First-principles data

## Mg diffusion along the Σ9 (221)[1-10] symmetric tilt grain boundary in fcc Al
DFT-PBEsol results
remark: the same calculation in r2SCAN missed its lab check
migration barrier of the pair of substitutional Mg and a vacancy on Al sites (along [11-4]): 0.87 eV
migration barrier of the Mg interstitial or interstitialcy (along [1-10]): 0.46 eV
migration barrier of the Mg interstitial or interstitialcy (along [11-4]): 0.80 eV